DFT results

HSE06 hybrid DFT run on Si3≡C• dangling bond near the SiO2/4H-SiC(1-100) interface, Δz = 1.4 Å into 4H-SiC from interface 2 (remark: one site in one model; shallow levels aren't counted) finished: stable charge with the Fermi level at the VBM of 4H-SiC = 0.00 e, stable charge with the Fermi level at the CBM of 4H-SiC = -1 e